crystal; case; method; remark; result
a single Pb adatom on monolayer 1T-PtS2; -; transition-state theory on r²SCAN+rVV10; "this method missed its lab check on barriers; may depend on the cell and k-mesh; only a scale, as the barrier is under 3 kT"; "adatom hop rate per path along the easy diffusion direction at 100 °C 9.7e+10 s⁻¹; adatom hop rate per path along the easy diffusion direction at 250 °C 2.2e+11 s⁻¹; adatom hop rate per path along the easy diffusion direction at 400 °C 3.5e+11 s⁻¹"
hydroxylated (-111) surface of monoclinic HfO2 with 2.3 terminal and 2.3 bridging OH groups per nm²; "Si atom (in SiH3; bonded to 3 H, and to 2 O of the surface) of the adsorbed product of the step O-H* + SiH3(NSi2H6) → O-SiH3* + disilazane, adsorbed at an areal density of 0.76/nm²"; r²SCAN on r²SCAN+rVV10 geometries; the product may have lower forms; "ground-state partial charge on Si from Bader analysis 2.91 e; atoms-in-molecules (AIM) charge on Si with the core vacancy present and its charge counted 2.45 e; adsorbate's uptake of Bader electrons in response to core ionisation (overstates the charge transfer) 0.52"